DFT results

formula & symmetry & system & method & remark & normal Hall coefficient at 295 K (low field along a, negative for n-type conduction) [×10⁻¹⁰ m³/C] & weak-field ordinary Hall coefficient at 295 K with the magnetic field along the b axis [×10⁻¹⁰ m³/C] & 295 K low-field ordinary Hall coefficient (B along c, electrons negative, holes positive) [×10⁻¹⁰ m³/C] & directionally averaged low-field Hall coefficient R0 at T = 295 K [×10⁻¹⁰ m³/C] \\
\hline
TiNi₂Cu & Pmmn & r2SCAN structure, axes a < c < b & HSE06 + Boltzmann transport with a constant relaxation time & the same calculation in r2SCAN missed its lab check on Hall coefficients for a constant mean free path; so anisotropic that a polycrystal's value can lie far from the mean & 2.40 & -1.05 & 0.452 & 0.604 \\